DFT results

According to r2SCAN meta-GGA, a Ga atom (bonded to 4 O; 3.08 Å from the defect) (the lower in shift of 2 such) at an O vacancy holding two H (charge 0; as two H on metals; the missing O was bonded to 2 In and 2 Ga; nearest metals Ga at 1.8 Å, In at 2.1 Å, Ga at 2.4 Å, In at 2.5 Å and In at 3.6 Å) in a-InGaZnO$_{4}$ (cooling rate 270 K/ps) (remark: not checked against measurements; a learned potential made the glass; with the core hole its sign may differ) has a Ga 1s BE shift (initial state only) vs. mean Ga BE of the defect-free film of 0.15 eV and an initial-state gallium 1s core-electron binding energy minus that of the same atom without the defect of -0.08 eV.
At the ωB97M-V//PBE0-D3(BJ) level, the gas-phase reaction Al2(CH3)6 → 2 Al(CH3)3 (remark: not checked against measurements) shows a Δ$_{diss}$H(298 K) of 87.5 kJ/mol.
According to r2SCAN on HSE06 geometries, a boron–nitrogen defect pair (B$_{Ga}$–N$_{i}$) in GaN (charge +1, spin 1, about Cs symmetry, nucleus: Ga with 4 N at 1.89 to 2.12 Å, 2.12 Å from the atom with the most spin) (remark: the isotropic part lacks core polarization; in a test radical the isotropic part was over 25% off the all-electron value) has a ⁶⁹Ga isotropic hyperfine coupling of 7.65 MHz and a ⁶⁹Ga anisotropic hyperfine parameter b (A∥ = a + 2b) of 3.38 MHz.
At the HISS + transition-state theory with a kT/h prefactor level, a threefold-coordinated C atom on a top-layer Si site (three C neighbors, one dangling bond) near the polar 4H-SiC/SiO$_{2}$ interface in model 4 (0.9 Å into the 4H-SiC from interface 1, the Si face, (0001), of 4H-SiC against SiO2, total charge 0, reaction: C-H → bare C + H in a nearby bond) (remark: one path at one site in one model; the same calculation in HSE06 missed its lab check) shows an order of magnitude, log10(k/s⁻¹), of the forward rate with zero-point vibrational energy correction at 125 °C of -48.3 and an order of magnitude, log10(k/s⁻¹), of the forward rate with zero-point vibrational energy correction at 400 °C of -23.0.
At the HSE06-D3(BJ)//r2SCAN+rVV10 level, the reaction Al* + 3 F* + 2 Hacac(g) → Al vacancy + AlF(acac)2(g) + 2 HF(g) at a top Al atom (originally bonded to 2 O and 2 F) on a-Al$_{2}$O$_{3}$ with an areal fluorine density of 7.2×10¹⁴ cm⁻² (1.11 nm² supercell) (remark: r2SCAN+rVV10 missed its lab check on which materials etch; one patch of a glass that a learned potential made; the surface is metastable, as it has a lower form) shows an energy of the overall reaction per atom removed of 2.11 eV.
At the transition-state theory on r2SCAN+rVV10 level, tetrakis(dimethylamido)titanium adsorbed on a full inhibitor layer of aniline (bound by aniline + OH* → C6H6N* + H2O; 2.7 per nm²) on amorphous TiO$_{2}$ with 4.1 OH/nm² (surface cell area 1.46 nm²) (remark: not checked against measurements; it binds more strongly between the inhibitors; one patch of a glass that a learned potential made; rates may be too high at low temperature; with estimated vibrations) shows an Arrhenius activation energy of molecular desorption at 250 °C of 1.02 eV, a log10 of the attempt frequency for molecular desorption in s⁻¹ at 250 °C of 18.8, a 150 °C rate constant for desorption as the intact molecule, as log10(k/s⁻¹) of 6.7, a 250 °C rate constant for desorption as the intact molecule, as log10(k/s⁻¹) of 9.0 and a 350 °C rate constant for desorption as the intact molecule, as log10(k/s⁻¹) of 10.6.
According to harmonic transition-state theory on RPBE//rev-vdW-DF2, the reaction Al(CH3CH(CH2)CH3)2(iPr-amd)* → Al(CH3CH(CH2)CH3)2* + iPr-amd* on Al-terminated θ-CuAl2(001) (iPr-amd: N,N'-diisopropylacetamidinate) (remark: the reactant is unbound in this method, so this means little) has a lg(k$_{fwd}$/s⁻¹) at 200 °C of -0.8, a lg(k$_{fwd}$/s⁻¹) at 300 °C of 1.2 and a lg(k$_{fwd}$/s⁻¹) at 400 °C of 2.6.
According to RPBE, bcc Mo Σ3(111)[1$\bar{1}$0] STGB (interstitial C at the boundary) (one C per 0.17 nm² of grain boundary, 0 K tensile test along the boundary normal without Poisson contraction, 30-site bicrystal, smallest width 4.5 Å, boundary separation 14 Å, strain referenced to the pristine bicrystal length, tensile positive) (remark: a rearranged structure's, as it has already given way in part) has a σ$_{n}$ at ε = 18% of 30.1 GPa, a σ$_{n}$ at ε = 21% of 32.4 GPa, a σ$_{n}$ at ε = 22.5% of 33.3 GPa and a σ$_{n}$ at ε = 23.25% of 33.8 GPa.
At the r2SCAN meta-GGA level, O_i in the Ru(0001)-electrode/amorphous SiO$_{2}$/Ru(0001)-electrode stack with 1.1 nm⁻² of excess O (N = 10.5×10¹³ cm⁻², 1.2 Å from the electrode's outermost plane at interface 1) (remark: one site in one model; not checked against measurements) shows a defect formation energy for electrons exchanged with the electrode Fermi level, with respect to O$_{2}$ molecules of -3.20 eV.
According to ωB97X-D3(BJ), the gas-phase ligand exchange ZrF4 + AlH(CH3)2 → ZrHF3 + Al(CH3)2F has a d(Zr–H) of the new bond in the first product of 1.85 angstrom, a Mayer bond order of the new Zr-H bond in the first product of 0.97, a first product's Hirshfeld charge on zirconium of 0.95 e, a distance between the newly bonded Al and F atoms in the second product of 1.67 angstrom, a Mayer bond index for the Al-F bond formed in the second product of 1.06 and a Hirshfeld charge on Al in the second product of 0.65 e.
At the HSE06 (relaxed in HSE06) level, F interstitial in amorphous In-Ga-O (In:Ga = 3:1) (fluoride site at q = -1, bond lengths F–Ga 2.02 Å, F–In 2.39 and 2.44 Å, Fermi level at the CBM, relative to ½F$_{2}$) (remark: a learned potential made the glass; not checked against measurements; one site in one model) shows an energy required to form the defect in charge state -1 of -2.47 eV.
At the ωB97X-D3(BJ) level, gaseous MoSCl3 (name: trichlorosulfidomolybdenum) shows a Hirshfeld charge q(Mo) of 0.59 e, a Hirshfeld charge q(S) of -0.13 e, a least positive Hirshfeld partial charge among the chlorine atoms of -0.16 e, a Hirshfeld charge of the most positive chlorine atom of -0.14 e, a Hirshfeld atomic spin population of molybdenum of 0.79 and a Hirshfeld atomic spin population of sulfur of -0.01.
At the DD-r2SCAN level, interstitial K in alpha-quartz SiO2 (space group P3221) (in its lowest form at each charge) (remark: a doubtful state; depends on the cell's size; not checked against measurements) shows a pressure coefficient of the (+1/-1) transition level relative to the valence band maximum of 88 meV/GPa and a pressure coefficient of the depth of the (+1/-1) charge transition level below the conduction band edge of 41 meV/GPa.
At the ωB97M-V//ωB97X-D3(BJ) level, gaseous GeOF⁻ (anion of: fluorooxogermanium) shows a ground-state multiplicity of 1.
According to rev-vdW-DF2, the cyclic fragment cyclo[CCH$_{2}$CHCHCHCH$_{2}$CH$_{2}$CH] on the Si-terminated IrSi(011) slab (cell axes b < a < c) (remark: this method missed its lab check) has a ΔE$_{f}$ [CH$_{4}$(g)/H$_{2}$(g) reference] of 7.52 eV.
At the LAK on r2SCAN geometries level, a Ga atom (bonded to 4 O; 2.79 Å from the defect) at interstitial H (charge -1; as H on metal; nearest metals In at 1.8 Å, In at 2.0 Å, Ga at 2.8 Å, Zn at 3.3 Å and Zn at 3.4 Å) in a-InGaZnO (In:Ga:Zn = 4:2:3) (remark: such values missed their lab check; a learned potential made the glass; usually not the lowest form at this charge; includes a lasting rearrangement of the glass) shows a ⁷¹Ga quadrupole coupling C_Q (eQV_zz/h) of -16.0 MHz.
According to PBEsol on r2SCAN+rVV10 geometries, a shorted capacitor with tetragonal (P42/nmc) ZrO$_{2}$(100) meeting the terminal Ti plane of TiN(111) at both interfaces (8 cation planes thick, clamped to the polar phase's lattice, pseudocubic indices, fourfold axis in the plane along the polar phase's long axis, rock-salt TiN strained to fit the film, abrupt single-domain model) (remark: the same calculation in HSE06 missed its lab check; a band edge is near the Fermi level in r2SCAN+rVV10, so carriers may spill into the film) has an electron barrier height averaged over both interfaces of 0.19 eV and a valence band offset to the electrode Fermi level, averaged over both interfaces of 3.87 eV.
According to ωB97X-D3(BJ), gaseous SiHEt2⁻ (singlet, anion of: diethylhydridosilicon) has a Si–H distance (center to ligand) of 1.550 angstrom, a Si–C distance (center to ligand) of 1.958 angstrom, an angle C-Si-C of 100 °, a smallest angle subtended at silicon by its carbon and hydrogen neighbours of 96 ° and a max. bond angle C-Si-H of 97 °.
At the harmonic transition-state theory on r2SCAN+rVV10//rev-vdW-DF2 level, the surface step HI* + O* → OH* + I* over Al-terminated Al$_{3}$Ti(110) (remark: the same calculation in rev-vdW-DF2 missed its lab check on barriers) shows a log10 k$_{fwd}$ (s⁻¹ per site, unit coverages) at 200 °C of 13.0, a log10 k$_{fwd}$ (s⁻¹ per site, unit coverages) at 300 °C of 13.0, a log10 k$_{fwd}$ (s⁻¹ per site, unit coverages) at 400 °C of 13.0 and a log10 k$_{b}$ (s⁻¹ per site, unit coverages) at 300 °C of 7.1.
At the scalar-relativistic PBE0 level, the Cs–Ta pair (neutral atoms, isolated) (lowest state found, referenced to the free atoms) (remark: not checked against measurements; lacks spin-orbit coupling, which matters here) shows an energy relative to the separated atoms at R = 1.2 Å of 139.1 eV, an energy relative to the separated atoms at R = 1.3 Å of 94.71 eV, an energy relative to the separated atoms at R = 1.4 Å of 64.17 eV, an energy relative to the separated atoms at R = 1.5 Å of 43.24 eV, an energy relative to the separated atoms at R = 1.6 Å of 29.15 eV and an energy relative to the separated atoms at R = 1.8 Å of 13.05 eV.
According to rev-vdW-DF2, an ordered monolayer of the thiol C8H18S (R-SH → RS* + ½ H2, R = octyl) on bare Rh(111) substrate (surface density 4.6 molecules per nm², 2 in each cell) (remark: not checked against measurements) has a reaction energy per molecule relative to the uncoated surface and gas-phase molecules (negative = favorable) of -2.55 eV, an energy change per unit area on reaction of the gas with the uncoated surface (negative if energy is released) of -11.7 eV/nm² and a work function of the bare surface of 5.46 eV.
At the LAK on r2SCAN geometries level, a Ga atom (bonded to 4 O; 3.61 Å from the defect) at an O vacancy (charge +2; the missing O was bonded to 2 In and 1 Ga; nearest metals Ga at 2.0 Å, In at 2.0 Å, In at 2.9 Å, In at 3.4 Å and Ga at 3.5 Å) in amorphous In-Ga-Zn oxide (In:Ga:Zn = 1:2:1) (remark: such values missed their lab check; a learned potential made the glass; includes a lasting rearrangement of the glass) shows a ⁷¹Ga quadrupole coupling C_Q (eQV_zz/h) of 16.7 MHz.
At the optB88-vdW//r2SCAN+rVV10 level, the reaction RuO4 → RuO3* + O* at a full inhibitor layer of 1,3-dimethylimidazol-2-ylidene (bound by IMe → C5H7N2* + ½ H2; 3.4 per nm²), less one molecule per cell, on bare Cu(111) (1.48 nm² cell) (remark: not checked against measurements; the inhibitors move aside, over an unknown barrier) shows a saddle-point energy relative to the isolated reactants of -2.51 eV, an activation energy from the adsorbed state of 0.63 eV, an E$_{TS}$(inhibited) − E$_{TS}$(uninhibited), each at its best site of -0.62 eV and a reaction energy before product desorption, relative to the separated reactants of -2.70 eV.
According to HSE06 on r2SCAN geometries, an H atom (of a hydroxyl; nearest O at 0.985 and 1.81 Å; its O has In at 2.11 Å (which has 5 O), Zn at 2.12 Å (4 O), Zn at 2.42 Å (5 O)) at interstitial H (charge -1; as a hydroxyl; nearest metals Zn at 2.3 Å, Ga at 2.5 Å, In at 2.5 Å, Zn at 2.7 Å and Ga at 2.8 Å) in amorphous In-Ga-Zn oxide (In:Ga:Zn = 4:1:1) (remark: such values missed their lab check, which had only other elements; a learned potential made the glass; it may ionize in a larger cell; metals trap two of the electrons, and in HSE06 such forms are almost never as stable as charge +1) has an electric quadrupole coupling constant C_Q of the ²H nucleus of 0.230 MHz and a quadrupolar asymmetry parameter η$_{Q}$ of 0.06.